Simulation summary

an intermediate of the gas-phase ligand exchange Mo(CH3)2Cl2 + Al(CH3)3 → Mo(CH3)3Cl + Al(CH3)2Cl, triplet, with both the old and the new bonds / ωB97X-D3(BJ) / entropy at 298 K and 1 bar relative to the separated reactants: -196.9 J/(mol K) / Mo-Al distance (additional bond between the two reactants): 2.82 Å / Mo-Al Mayer bond order (additional bond between the two reactants): 0.15 / total Hirshfeld charge on the first reactant's atoms: -0.04 e / net spin population on the first reactant's atoms: 1.92
prereactive complex in the gas-phase abstraction reaction of RuCl2(CO)3 with CH3 forming RuCl(CO)3 and CH3Cl, S = 1/2 / ωB97X-D3(BJ) / entropy at 298 K and 1 bar relative to the separated reactants: -135.2 J/(mol K) / Ru-C distance (additional bond between the two reactants): 2.10 Å / Ru-C Mayer bond order (additional bond between the two reactants): 0.96 / total Hirshfeld charge on the first reactant's atoms: 0.12 e / net spin population on the first reactant's atoms: 0.99
intermediate complex in the ligand exchange RhCl3 + Ga(CH3)3 → Rh(CH3)Cl2 + Ga(CH3)2Cl in the gas phase, S = 0, new bonds formed and old bonds not yet broken / ωB97X-D3(BJ) (remark: a ground state's spin is unsure) / entropy at 298 K and 1 bar relative to the separated reactants: -188.4 J/(mol K)
reaction intermediate for the protolytic cleavage Pt(OH)F5 + H2O → Pt(OH)2F4 + HF (gas phase), triplet, whose only reacting bonds are the old Pt-F and the new H-F / ωB97X-D3(BJ) / entropy at 298 K and 1 bar relative to the separated reactants: -112.9 J/(mol K) / total Hirshfeld charge on the first reactant's atoms: -0.18 e / net spin population on the first reactant's atoms: 1.00
Rh(NH2)2Cl···NH3 precursor complex on the gas-phase protolysis pathway to Rh(NH2)3 + HCl, singlet state / ωB97X-D3(BJ) / entropy at 298 K and 1 bar relative to the separated reactants: -135.8 J/(mol K) / total Hirshfeld charge on the first reactant's atoms: -0.23 e
reactant complex of the gas-phase ligand exchange NbBr5 + Al(N(CH3)2)3 → Nb(N(CH3)2)Br4 + Al(N(CH3)2)2Br, singlet state / ωB97X-D3(BJ) / entropy at 298 K and 1 bar relative to the separated reactants: -180.4 J/(mol K) / Nb-H distance (additional bond between the two reactants): 2.13 Å / Nb-H Mayer bond order (additional bond between the two reactants): 0.16 / total Hirshfeld charge on the first reactant's atoms: 0.08 e
intermediate of the gas-phase ligand exchange Nb(N(CH3)2)5 + BH3 → NbH(N(CH3)2)4 + BH2N(CH3)2, S = 0, new bonds formed and old bonds not yet broken / ωB97X-D3(BJ) / entropy at 298 K and 1 bar relative to the separated reactants: -162.7 J/(mol K) / Nb-B distance (additional bond between the two reactants): 2.63 Å / Nb-B Mayer bond order (additional bond between the two reactants): 0.21 / total Hirshfeld charge on the first reactant's atoms: 0.29 e
reactant complex of the gas-phase protolysis Co(tmeda)Cl2 + (CH3)2NNH2 → Co(CH3N(CH3)NH)(tmeda)Cl + HCl, quartet; tmeda: tetramethylethylenediamine / ωB97X-D3(BJ) / entropy at 298 K and 1 bar relative to the separated reactants: -196.6 J/(mol K) / total Hirshfeld charge on the first reactant's atoms: -0.11 e / net spin population on the first reactant's atoms: 2.94
the reactant complex of the gas-phase abstraction Ru(C2H5)Cp(CO)2 + F → Ru(C2H4)Cp(CO)2 + HF, doublet / ωB97X-D3(BJ) / entropy at 298 K and 1 bar relative to the separated reactants: -114.2 J/(mol K) / Ru-F distance (additional bond between the two reactants): 2.07 Å / Ru-F Mayer bond order (additional bond between the two reactants): 0.60 / total Hirshfeld charge on the first reactant's atoms: 0.38 e / net spin population on the first reactant's atoms: 0.91
intermediate of the gas-phase insertion Ru(CH3)Cp(CO)2 + SiF2 → Ru(SiF2CH3)Cp(CO)2, S = 0, new bonds formed and old bonds not yet broken / ωB97X-D3(BJ) (ωB97X-V for some structures) / entropy at 298 K and 1 bar relative to the separated reactants: -159.1 J/(mol K)
an intermediate of the gas-phase ligand exchange ReF6 + TiCl4 → ReClF5 + TiCl3F, doublet, with both the old and the new bonds / ωB97X-D3(BJ) / entropy at 298 K and 1 bar relative to the separated reactants: -152.9 J/(mol K) / total Hirshfeld charge on the first reactant's atoms: -0.10 e / net spin population on the first reactant's atoms: 0.99
SiCl(CH3)2(OH)···H2O precursor complex on the gas-phase protolysis pathway to SiCl(CH3)(OH)2 + CH4, singlet state / ωB97X-D3(BJ) / entropy at 298 K and 1 bar relative to the separated reactants: -128.3 J/(mol K) / total Hirshfeld charge on the first reactant's atoms: -0.06 e
Pt(CH3)2(CO)2···SiHCl reactant complex on the gas-phase insertion pathway to Pt(SiHClCH3)(CH3)(CO)2, singlet state / ωB97X-D3(BJ) / entropy at 298 K and 1 bar relative to the separated reactants: -168.9 J/(mol K) / total Hirshfeld charge on the first reactant's atoms: 0.21 e
MoO2F2···H2O2 precursor complex on the gas-phase protolysis pathway to MoO2(OOH)F + HF, singlet state / ωB97X-D3(BJ) / entropy at 298 K and 1 bar relative to the separated reactants: -158.0 J/(mol K) / total Hirshfeld charge on the first reactant's atoms: -0.14 e
product complex of the gas-phase protolysis Cu(P(CH3)3)Cp + HI → Cu(P(CH3)3)I + CpH, singlet state / ωB97X-D3(BJ) / entropy at 298 K and 1 bar relative to the separated reactants: -143.8 J/(mol K) / total Hirshfeld charge on the first reactant's atoms: 0.40 e
the reactant complex of the gas-phase ligand exchange TiHI3 + BH3 → TiH2I2 + BH2I, singlet / ωB97X-D3(BJ) / entropy at 298 K and 1 bar relative to the separated reactants: -160.2 J/(mol K) / Ti-B distance (additional bond between the two reactants): 2.10 Å / Ti-B Mayer bond order (additional bond between the two reactants): 0.74 / Ti-H distance (additional bond between the two reactants): 1.92 Å / Ti-H Mayer bond order (additional bond between the two reactants): 0.30 / H-B distance (additional bond between the two reactants): 1.26 Å